DFT results

Q: What does r²SCAN+rVV10 give for BeN3Br (space group C2/m, No. 12)?
A: The volume is 17.8 Å³/atom.

Task: estimate the r²SCAN result for CdAu2Pd (space group P4/mmm, No. 123).
Answer: volume 17.2 Å³/atom

Q: What does PBEsol give for Na2BaO (space group P4/nmm)?
A: The volume is 28.3 Å³/atom.

Task: estimate the PBEsol result for Zn2Y (space group Fd-3m, No. 227).
Answer: volume 18.3 Å³/atom